Computed values

At the r2SCAN+rVV10 level, TlCePdSe₃ in P2₁/m shows a reflectivity (450 nm) of 29 %, a reflectivity (550 nm) of 31 %, a reflectivity (633 nm) of 32 % and a reflectivity (650 nm) of 32 %.

According to DFT-r2SCAN, Mg₁₄GaSn in P4/mmm has a reflectivity (450 nm) of 85 %, a reflectivity (550 nm) of 84 %, a reflectivity (633 nm) of 85 % and a reflectivity (650 nm) of 85 %.

At the DFT-r2SCAN level, Sc₆SnAs₃P₂ in C2/m shows a reflectivity (450 nm) of 41 %, a reflectivity (550 nm) of 42 %, a reflectivity (633 nm) of 41 % and a reflectivity (650 nm) of 41 %.

According to DFT-r2SCAN, FeRh₄AgGa₂ in P4/mmm has a reflectivity (450 nm) of 55 %, a reflectivity (550 nm) of 57 %, a reflectivity (633 nm) of 58 % and a reflectivity (650 nm) of 59 %.

According to DFT-r2SCAN, Cu₄Zn₅Ga in C2/m has a reflectivity (450 nm) of 64 %, a reflectivity (550 nm) of 73 %, a reflectivity (633 nm) of 76 % and a reflectivity (650 nm) of 77 %.

At the DFT-r2SCAN level, TaCuAu₂ in P4mm shows a reflectivity (450 nm) of 48 %, a reflectivity (550 nm) of 54 %, a reflectivity (633 nm) of 62 % and a reflectivity (650 nm) of 62 %.

According to DFT-r2SCAN, Cu₆Zn₂Ge in P1̄ has a reflectivity (450 nm) of 61 %, a reflectivity (550 nm) of 69 %, a reflectivity (633 nm) of 76 % and a reflectivity (650 nm) of 77 %.

According to DFT-r2SCAN, rock-salt InP in Fm-3m has a reflectivity (450 nm) of 59 %, a reflectivity (550 nm) of 51 %, a reflectivity (633 nm) of 42 % and a reflectivity (650 nm) of 40 %.

According to DFT-r2SCAN, Ca₂MgIr₃Ga₄ in P4̄m2 has a reflectivity (450 nm) of 57 %, a reflectivity (550 nm) of 60 %, a reflectivity (633 nm) of 63 % and a reflectivity (650 nm) of 64 %.

At the DFT-r2SCAN level, SrIr₂GeAs in I4mm shows a reflectivity (450 nm) of 40 %, a reflectivity (550 nm) of 44 %, a reflectivity (633 nm) of 48 % and a reflectivity (650 nm) of 49 %.

According to DFT-r2SCAN, Ba₃Rh₄Zn₂ in C2/m has a reflectivity (450 nm) of 50 %, a reflectivity (550 nm) of 49 %, a reflectivity (633 nm) of 53 % and a reflectivity (650 nm) of 54 %.

At the DFT-r2SCAN level, ScNi₄Sn₆ in I4̄2m shows a reflectivity (450 nm) of 53 %, a reflectivity (550 nm) of 57 %, a reflectivity (633 nm) of 57 % and a reflectivity (650 nm) of 56 %.

According to DFT-r2SCAN, KBaAu₂H₆ in C2/c has a reflectivity (450 nm) of 21 %, a reflectivity (550 nm) of 14 %, a reflectivity (633 nm) of 12 % and a reflectivity (650 nm) of 12 %.

According to DFT-r2SCAN, Cr4ZnGaC2 in P-6m2 has a reflectivity (450 nm) of 41 %, a reflectivity (550 nm) of 51 %, a reflectivity (633 nm) of 55 % and a reflectivity (650 nm) of 56 %.

At the DFT-r2SCAN level, Mg₂ZrPd₈ in C2/m shows a reflectivity (450 nm) of 58 %, a reflectivity (550 nm) of 56 %, a reflectivity (633 nm) of 57 % and a reflectivity (650 nm) of 57 %.

According to DFT-r2SCAN, Sr₅Sn₄ in C2/m has a reflectivity (450 nm) of 49 %, a reflectivity (550 nm) of 47 %, a reflectivity (633 nm) of 46 % and a reflectivity (650 nm) of 46 %.

According to DFT-r2SCAN, ScCoCu in Imma has a reflectivity (450 nm) of 55 %, a reflectivity (550 nm) of 60 %, a reflectivity (633 nm) of 58 % and a reflectivity (650 nm) of 59 %.

At the DFT-r2SCAN level, MoFeIr₂ in I4/mmm shows a reflectivity (450 nm) of 63 %, a reflectivity (550 nm) of 60 %, a reflectivity (633 nm) of 60 % and a reflectivity (650 nm) of 60 %.

According to DFT-r2SCAN, ordered Hf₀.₅Zr₁.₅Au in P4mm has a reflectivity (450 nm) of 57 %, a reflectivity (550 nm) of 54 %, a reflectivity (633 nm) of 57 % and a reflectivity (650 nm) of 56 %.

According to DFT-r2SCAN, AgIn₂ in Fm3̄m has a reflectivity (450 nm) of 86 %, a reflectivity (550 nm) of 86 %, a reflectivity (633 nm) of 85 % and a reflectivity (650 nm) of 84 %.

According to DFT-r2SCAN, Ca₄In₅Ga₂ in P2/m has a reflectivity (450 nm) of 61 %, a reflectivity (550 nm) of 67 %, a reflectivity (633 nm) of 70 % and a reflectivity (650 nm) of 70 %.

At the DFT-r2SCAN level, CaMg2Au8 in C2/m shows a reflectivity (450 nm) of 64 %, a reflectivity (550 nm) of 71 %, a reflectivity (633 nm) of 74 % and a reflectivity (650 nm) of 75 %.

At the DFT-r2SCAN level, YScNiCu in F-43m shows a reflectivity (450 nm) of 41 %, a reflectivity (550 nm) of 46 %, a reflectivity (633 nm) of 41 % and a reflectivity (650 nm) of 41 %.

According to DFT-r2SCAN, V₅Mn₄Rh in P4/mmm has a reflectivity (450 nm) of 48 %, a reflectivity (550 nm) of 48 %, a reflectivity (633 nm) of 53 % and a reflectivity (650 nm) of 54 %.

According to DFT-r2SCAN, BaPtSi4 in C2/m has a reflectivity (450 nm) of 51 %, a reflectivity (550 nm) of 53 %, a reflectivity (633 nm) of 53 % and a reflectivity (650 nm) of 53 %.

At the DFT-r2SCAN level, ScCr₂B₆ in P6/mmm shows a reflectivity (450 nm) of 48 %, a reflectivity (550 nm) of 51 %, a reflectivity (633 nm) of 50 % and a reflectivity (650 nm) of 51 %.

At the DFT-r2SCAN level, YHfRu₂ in P4/mmm shows a reflectivity (450 nm) of 40 %, a reflectivity (550 nm) of 47 %, a reflectivity (633 nm) of 53 % and a reflectivity (650 nm) of 54 %.

At the DFT-r2SCAN level, ScMg₂Ga in P4/mmm shows a reflectivity (450 nm) of 52 %, a reflectivity (550 nm) of 54 %, a reflectivity (633 nm) of 55 % and a reflectivity (650 nm) of 55 %.

At the DFT-r2SCAN level, BaPt₂Ga₂ in P4/nmm shows a reflectivity (450 nm) of 44 %, a reflectivity (550 nm) of 60 %, a reflectivity (633 nm) of 66 % and a reflectivity (650 nm) of 66 %.

At the DFT-r2SCAN level, MgRhSn₂ in Cmcm shows a reflectivity (450 nm) of 50 %, a reflectivity (550 nm) of 53 %, a reflectivity (633 nm) of 55 % and a reflectivity (650 nm) of 55 %.

According to r2SCAN+rVV10, Eu₃TaAs₃O in Pnma has a reflectivity (450 nm) of 31 %, a reflectivity (550 nm) of 30 %, a reflectivity (633 nm) of 29 % and a reflectivity (650 nm) of 29 %.

According to r2SCAN+rVV10, SnBi₂Te in P4/nmm has a reflectivity (450 nm) of 78 %, a reflectivity (550 nm) of 78 %, a reflectivity (633 nm) of 80 % and a reflectivity (650 nm) of 80 %.